Calculated properties

Compound	Symmetry	System	Functional	Remark	Result
trigonal SnGe$_2$SeTe$_2$	P3m1	(11$\bar{2}$0) surface, 6.3 Å thick layer	DFT-PBEsol	-	mean distance to the nearest neighbour 2.652 Å; distance between the film's outermost nuclei 4.336 Å; shortest distance between two atoms 2.361 Å
cubic ordered Mg$_{0.75}$Cd$_{0.25}$O	P$\bar{4}$3m	-	r2SCAN0	doubtful: it includes the strain energy of another functional's geometry	energy of mixing from CdO and MgO in the F-43m structure 10.78 meV/atom